DFT results

Hf₃ZrTi₄Mn₄Ru₄ [P4̄3m]; DFT (PBEsol); polycrystalline shear wave velocity 2.880 km/s; elastic-constant Debye temperature TD 391.4 K
Fe4Si5Ge3 [C2]; DFT (r2SCAN); polycrystalline shear wave velocity 3.802 km/s; elastic-constant Debye temperature TD 508.1 K